{"compound": "monoclinic Sn3S13", "space_group": "Cm", "method": "r2SCAN", "net spin moment [μB/atom]": 0.00}
{"compound": "orthorhombic RbEuBr3", "space_group": "Pnma", "method": "r2SCAN", "net spin moment [μB/atom]": 1.40}
{"compound": "vacancy-ordered double perovskite K2SnBr6", "space_group": "Fm-3m", "method": "r²SCAN+rVV10", "net spin moment [μB/atom]": 0.00}
{"compound": "tetragonal Cs3MnI5", "space_group": "I4/mcm", "method": "r²SCAN+U+rVV10", "remark": "the magnetic order is undecided", "net spin moment [μB/atom]": 0.56}
{"compound": "cubic TaOs2Be", "space_group": "Fm-3m", "method": "PBE", "net spin moment [μB/atom]": 0.00}
{"compound": "cubic perovskite SrNbO3", "space_group": "Pm-3m", "method": "r2SCAN", "net spin moment [μB/atom]": 0.00}
{"compound": "tetragonal NaOH", "space_group": "I4/m", "method": "PBE", "net spin moment [μB/atom]": 0.00}
{"compound": "tetragonal SrBe2N2", "space_group": "I4/mcm", "method": "r²SCAN+rVV10", "net spin moment [μB/atom]": 0.00}